Simulation summary

Task: estimate the optB88-vdW//rev-vdW-DF2 result for NH₂NH(a) → NH₂(a) + NH(a) on the molybdenum (110) surface (remark: not checked against measurements).
Answer: reaction energy E_rxn, non-interacting separate adsorbates -2.35 eV

Q: What does HSE06-D3(BJ)//r2SCAN+rVV10 with a ωB97M-V cluster correction give for the etch step (*O)3ZrF + HCl(g) → (*O)2ZrClF···*OH (HCl adding across the Zr-O back bond; Zr in place of the reacting Si atom) on OH-terminated SiO₂(101) (α-cristobalite, single silanols, 4.9 OH nm⁻²) (1.63 nm² cell) (remark: not checked against measurements)?
A: The ΔE_rxn from isolated reactants to product is -0.68 eV.